At the transition-state theory on r2SCAN+rVV10 level, bis(ethylcyclopentadienyl)ruthenium adsorbed on a full inhibitor layer of butylamine (bound by BuNH2 → C4H10N* + ½ H2; 2.5 per nm²), less one molecule per cell, on bare Ru(0001) (1.57 nm² cell, gas at 10 Pa) (remark: not checked against measurements; with estimated vibrations) shows a log₁₀ of the equilibrium fractional surface coverage of the undissociated molecule at 250 °C, reactions excluded of 0.0. At the PBEsol level, the 180° domain wall on (21-30) in wurtzite AlN (an IDB* with a kink every 2½ cells, whose step moves those kinks) (remark: not checked against measurements) shows a domain wall energy density of 287.6 mJ/m², a domain-wall motion barrier per unit wall area of 183.2 mJ/m² and a ΔP (across the wall) of 267.3 μC/cm².